According to hybrid DFT (HSE06), Zn₄V₂O₉ (space group P2₁) has a calculated minimum direct band gap of 4.01 eV and a calculated SOC-corrected band gap of 3.99 eV.

According to r2SCAN+U, Co3Fe(PO4)4 (space group Pm) has an elastic stiffness constant C44 of 57.2 GPa, an elastic stiffness constant C55 of 53.3 GPa, an elastic stiffness constant C66 of 47.9 GPa, an elastic stiffness constant C15 of -1.9 GPa, an elastic stiffness constant C25 of -0.7 GPa and an elastic stiffness constant C35 of -3.8 GPa.

At the DFT (r2SCAN) level, SnNbSe2 (space group P-6m2) shows an EFG tensor eigenvalue V_zz for Sn of 13.3 ×10²¹ V/m², a η_Q(Sn) of 0.00, an EFG tensor eigenvalue V_zz for Nb of -4.82 ×10²¹ V/m², a η_Q(Nb) of 0.00, a magnitude of the Nb quadrupole coupling constant of 37.3 MHz and a highest nuclear quadrupole resonance frequency of niobium of 6.21 MHz.

At the DFT (r2SCAN) level, La5Ni4 (space group C2/m) shows a shear modulus of elasticity of 14.0 GPa, an E of 37.7 GPa, a Poisson coefficient of 0.34, a D_calc of 6.95 g/cm^3, a modulus of hydrostatic compression of 39.2 GPa and an elastic anisotropy (universal index) of 0.68.

At the r2SCAN+U level, MgMn2(BO3)2 (space group R-3) shows a density of states effective mass for electrons of 0.50 m0, an effective DOS N_c (T = 300 K) of 9e+18 per cm³, an energy difference from the first conduction band to the next with the same spin of 0.92 eV, a hole effective mass of 4.3 m0, a hole density-of-states effective mass of 11 m0 and an effective density of states at the valence band edge at room temperature of 9e+20 per cm³.

At the DFT (r2SCAN) level, PrWN₃ (space group R3c) shows an electron band mass of 1.10 m0.

At the DFT (r2SCAN) level, VRh3 (space group Pmmn) shows an ε′(633 nm) of -3.4 and an ε″(633 nm) of 62.

According to DFT (r2SCAN), FeCo₂Zn (space group P4/mmm) has an interband part of Im ε(ω) at a photon energy of 0.5 eV of 44, an interband part of Im ε(ω) at a photon energy of 0.75 eV of 38, an interband part of Im ε(ω) at a photon energy of 1 eV of 29, an interband part of Im ε(ω) at a photon energy of 1.25 eV of 24, an interband part of Im ε(ω) at a photon energy of 1.5 eV of 27 and an interband part of Im ε(ω) at a photon energy of 2 eV of 35.